Calculations on Si2ON2 (space group R-3m) with rev-vdW-DF2 yield a density of 3.17 g/cm³ and an energy above competing phases of 139 meV/atom. When Si2ON2 (sinoite, Cmc21) is measured, the density is 2.84 g/cm³ (calculated density).
Calculations on Co4Pt4Cu (space group C2/m) with r²SCAN yield a density of 15.07 g/cm³, an energy above competing phases of 108 meV/atom, a cohesive energy of 5.10 eV/atom and a states at Fermi level of 0.67 per eV per atom.
Calculations on the (101̄0) facet of hexagonal LaSF (space group P6₃/mmc) with r²SCAN yield an ionization potential of 6.14 eV.
With r²SCAN, we obtain for monoclinic W₄₂Tc₆Si₁₁ (space group Pm) a formation energy of -0.14 eV per atom.
With r²SCAN+rVV10, we obtain for orthorhombic GdSAt (space group Pmmn) a shear modulus of 13 GPa and a Young's modulus of 33 GPa.
With r²SCAN, we obtain for monoclinic Sc₅Th₂Zr₃C₂N₈ (space group Cm) a density of 6.92 g/cm³, an energy above competing phases of 108 meV/atom, a cohesive energy of 6.88 eV/atom and a states at Fermi level of 0.20 per eV per atom.
Calculations on Ca3Co4Si4 (space group I-43m) with r²SCAN yield a theoretical band gap of 0.00 eV.
Calculations on the (010) facet of monoclinic Co₁₈Ge₁₇B (space group Cm) (slab: large) with RPBE yield an adsorption energy of Cl by RPBE of -1.23 eV, an adsorption energy of OH by RPBE of -1.43 eV and an adsorption energy of Cl less that of OH by RPBE of 0.20 eV.
Calculations on the (114) facet of D023 TiAl₃ (space group I4/mmm) with r²SCAN yield a work function of 4.37 eV.
With r²SCAN+rVV10, we obtain for trigonal TiTe₂ (space group P3̄c1) a formation energy of -0.81 eV per atom. Experimentally, TiTe2 (P-3m1) has a formation enthalpy of -50.9 kcal/mol.
With r²SCAN, we obtain for the (102) surface of CuAl2PN4 (space group I-42m) a surface energy of 2.42 J/m².
Calculations on YSc4SbAs4 (space group I4/m) with GGA-PBEsol yield a bulk modulus of 85 GPa.
With r²SCAN, we obtain for monoclinic Y₄NiS₃ (space group P2/c) a density of 4.91 g/cm³, an energy above competing phases of 29 meV/atom, a cohesive energy of 5.54 eV/atom and a states at Fermi level of 0.40 per eV per atom.
Calculations on monoclinic Co₆NbTe₃ (space group P2₁/m) with r²SCAN (remark: the magnetic order is undecided) yield a net magnetic moment of 0.32 μB per atom.
With r²SCAN+rVV10, we obtain for trigonal AgAu₂TaTe₄ (space group P3m1) a net magnetic moment of 0.00 μB per atom.
With r²SCAN+rVV10, we obtain for PbHg10TcTe4S8 (space group P1) a shear modulus of 10 GPa and a Young's modulus of 26 GPa.